r2SCAN meta-GGA run on CsKC₂ (Pnma, no. 62) finished: theoretical E_gap = 3.87 eV
N12 run on GaAl₃N₄ (R3m, no. 160), As replacing N (site 6 of 8), 12.5% As substitution finished: theoretical energy gap between occupied and unoccupied states = 0.000 eV
MACE-MPA-0 (machine-learned potential) run on Ni2AgTe3 (P-3m1), neutral Ni interstitial, 36-atom cell, from the pure elements finished: ΔEf = -0.11 eV
GGA-PBEsol run on AuSn3Sb (P21/c), (001) surface, 17.8 Å film finished: E_vac − EF = 4.17 eV
GGA-PBEsol run on HfO2, (110) film, about 11 Å thick, with S for the outermost O finished: IP = 4.15 eV
r2SCAN+SOC run on Sr₂IrGa₂ (C2/m, no. 12), neutral missing Ga atom (9-fold site), supercell size: 30 atoms, reference: pure elements (remark: doubtful: it includes the strain energy of another functional's geometry) finished: ΔEf = 1.37 eV
HSE12s run on Te₂As₂S (R3̄m, no. 166), nanosheet, 1 layer thick finished: IP = 5.19 eV
MS1 run on Sr₂TiAlO₆ (Fm3̄m, no. 225), neutral missing Sr atom, 40-atom supercell finished: density of states within about 0.4 eV of the Fermi energy = 0.602 states/eV per atom
PET-OMat-S (machine-learned potential) run on Cs₃RbMg₄P₄ (I4mm, no. 107) finished: G_VRH = 16.96 GPa, isotropic Young's modulus in the Voigt–Reuss–Hill (VRH) scheme = 40.34 GPa, frequency of the highest optical mode at Γ in the computed cell = 323.6 cm⁻¹, ΔE_mix vs. P4/nmm CsMgP and P4/nmm RbMgP = 1.984 meV per atom, polycrystalline Poisson's ratio ν (Hill average) = 0.190, vL (polycrystal) = 3.664 km s⁻¹
HSE03 run on NiCu2In (P4/mmm) finished: density of states within about 0.4 eV of the Fermi energy = 0.358 states/eV per atom
PET-OMat-S (machine-learned potential) run on MnRu₅Ga₄ (P4/mmm, no. 123) finished: enthalpy of formation = -0.23 eV/atom
r2SCAN meta-GGA run on MnCoPt2Ni2 (P2/m), (001) surface, 19.0 Å film finished: theoretical E_gap = 0.00 eV
r2SCAN meta-GGA run on W₂TiVO₈ (Pmm2, no. 25), neutral missing O atom (next to 1 V and 2 W), 24-atom supercell finished: maximum spin magnetic moment on a single atom = 1.409 μB
HSE06 hybrid DFT run on Pb₃S₂Se (Immm, no. 71) finished: theoretical E_gap = 0.81 eV
r2SCAN meta-GGA run on SrPd₄Si₄ (I4/m, no. 87) finished: density of states within about 0.2 eV of the Fermi energy = 0.198 states/eV per atom
r2SCAN meta-GGA run on MgAl₂O₄ spinel, Y replacing Mg, 1 in every 8 substituted (remark: doubtful) finished: net magnetic moment of the simulation cell (spin only) = 0.120 μB, maximum spin magnetic moment on a single atom = 0.005 μB